| formula | symmetry | case | method | remark | result |
|---|---|---|---|---|---|
| bare Ir(111) surface | - | C atom (in a molecule with no bond to the surface; bonded to H, N and 2 C; one of 2 alike) of intact adsorbed SiH3(NiPr2), surface concentration Γ = 0.98 nm⁻² | RPBE ΔSCF on r2SCAN+rVV10 geometries | its lab check passed, but had no case like this; at best metastable, as a reacted form is lower | C 1s core-level binding energy relative to E<sub>F</sub> (calibrated against one experimental peak) 284.66 eV |
| polar orthorhombic (Pca21) ZrO2 with La on 3.12% of the cation sites and V on 3.12% of the cation sites | - | stress-free, one quasi-random Zr30LaVO64 cell, uniform polarization reversal with oxygen crossing the cation planes, through Pbcm | HSE06 on r2SCAN+rVV10 geometries | not checked against measurements | polarisation switching barrier 157.5 meV per formula unit |
| HfO<sub>2</sub>:Y,V (3.12 and 3.12 cat%, respectively) in the monoclinic P21/c phase | - | cell and ions relaxed to zero stress, single Hf<sub>30</sub>YVO<sub>64</sub> SQS cell | r2SCAN+rVV10 | not checked against measurements | energy relative to the polar orthorhombic Pca2_1 phase -37.3 meV per formula unit |
| w-ZnS:Ca with Ca at 4.17% of cation sites | - | stress-free, Zn<sub>46</sub>Ca<sub>2</sub>S<sub>48</sub> SQS supercell, one configuration, monodomain | r2SCAN meta-GGA | not checked against measurements | stiffness matrix element C11 119 GPa; stiffness matrix element C12 58 GPa; stiffness matrix element C13 48 GPa; stiffness matrix element C33 134 GPa; stiffness matrix element C44 27 GPa |
| AlAs (aluminium arsenide) | F-43m, no. 216 | fully relaxed (001)[100] shear deformation | HSE06 on r2SCAN geometries | on a coarse k-mesh that may miss the band edges | energy gap E<sub>g</sub> at the strain of maximum r2SCAN stress 0.00 eV |
| bare TiN(100) surface | - | surface Ti atom (bonded to 5 N, and to Co and C of the adsorbate; 0.3 Å above the adsorbate-free surface's top heavy atom) beside the adsorbed product of the step CoCp(CO)2 → Co(C5H5)(CO)* + CO*, surface concentration Γ = 0.86 nm⁻² | RPBE ΔSCF on r2SCAN+rVV10 geometries | its lab check passed, but had no case like this; the product may have lower forms | ΔE<sub>B</sub>(Ti 2p3/2) relative to the substrate line 0.30 eV |
| zinc-blende ZnS | F-43m, no. 216 | substitutional N on the S site, overall spin moment 1 μB when the defect charge is +2, 0 μB when it is +1 | HISS | it has rearranged away from the named sites | ΔQ in the one-dimensional configuration coordinate diagram (+2/+1) 6.62 amu^½ Å; maximum atomic displacement between charge states +2 and +1 0.59 angstrom |
| bare RuO<sub>2</sub>(110) surface | - | ordered monolayer of the alcohol C4H10O (R-OH → RO* + H*, R = butyl, H* on a surface anion), 3.4 molecules per square nanometre, with 2 in the computational cell | optB88-vdW on rev-vdW-DF2 geometries | not checked against measurements; r2SCAN+rVV10's magnetism here may be an artefact; noisy by about 0.05 eV | work function of the surface without the monolayer 5.76 eV |
| lone Re atom adsorbed on H-covered Si(100)-2×1 (two H per dimer, one on each Si atom) | - | surface reaction allowed | r2SCAN+rVV10 | this method missed its lab check; an atom lies within the surface; it reacts with the surface, and a lower structure may well be missing | energy released on adsorbing a free atom from vacuum (positive if exothermic) 5.02 eV |
| amorphous In-Ga oxide (In:Ga = 1:2) | - | Ga atom (bonded to 6 O; 3.63 Å from the defect) at an O vacancy holding one H (charge -1; as H on metal; the missing O was bonded to 1 In and 2 Ga; nearest metals Ga at 1.8 Å, In at 2.1 Å, Ga at 2.4 Å, In at 3.0 Å and Ga at 3.6 Å) | LAK on r2SCAN geometries | such values missed their lab check; a learned potential made the glass; it may ionize in a larger cell; metals trap two of the electrons, and in HSE06 such forms are almost never as stable as charge +1 | ⁷¹Ga C_Q 13.4 MHz |
| pristine Ru(0001) | - | band of the C-H stretch of CH3 bonded to C (the lower in wavenumber of 2 such; one mode per cell) at the reacting site after the step AlMe2(OiPr) → AlMe(OiPr)* + Me*, cell area 1.0 nm² | rev-vdW-DF2 | not checked against measurements; the product may have lower forms | IR intensity per cell with the field normal to the surface 14 km/mol |
| Si-O bond breaking by H2O in the water-solvated Si(OSiH<sub>3</sub>)F<sub>2</sub>-OSiH<sub>3</sub> cluster model of SiO<sub>2</sub> | - | +6 explicit H2O, pure H2O, associative | ωB97M-V/C-PCM//B3LYP-D4 | this method missed its lab check | Gibbs free energy barrier at 25 °C (largest rise from the reactants or any preceding minimum) 48.3 kJ mol⁻¹; base-10 logarithm of the per-bond Eyring rate (s⁻¹) in neat water at 25 °C 4.3 |